Computed values

crystal & symmetry & theory & remark & refractive index & birefringence \\
\hline
ZrSe3 & P21/m & BLYP & it relaxed far from the starting structure; of the electrons alone, at long wavelengths & 2.29 & 1.20 \\